Computed values

## cubic TaBaO3 in Pm-3m
DFT (r2SCAN) results
cell volume per atom: 13.7 Å3/atom

## orthorhombic NiCuF4 in Cmmm, -3% [100] uniaxial strain
DFT-PBE results
remark: doubtful
cell volume per atom: 11.5 Å3/atom